Calculated properties

r²SCAN molecular dynamics gives one impact of a neutral 15 eV Ar atom on isolated graphene monolayer (incident along the normal, aimed at a point 0.1 Å from the highest C atom, on a line that passes 0.10 Å from C at the top and 1.36 Å from C at the top, slab at 0 K) (remark: one trajectory, not a mean) a final kinetic energy E$_k$ of the atoms left behind after a 172 fs simulation of 4.51 eV, an end-of-run PE gain (after 172 fs) of 7.93 eV and an energy dissipated by the damping representing the surrounding solid by the end of the 172 fs run of 1.62 eV.
r²SCAN molecular dynamics predicts that one impact of a neutral 25 eV Xe atom on clean W(110) (normal incidence, impact line 0.87 Å from a top W atom and 0.84 Å from another W atom 2.1 Å below the top, slab at 0 K) (remark: one trajectory, not a mean) has a final kinetic energy E$_k$ of the atoms left behind after a 430 fs simulation of 3.58 eV, an end-of-run PE gain (after 430 fs) of 6.20 eV and an energy dissipated by the damping representing the surrounding solid by the end of the 430 fs run of 10.11 eV.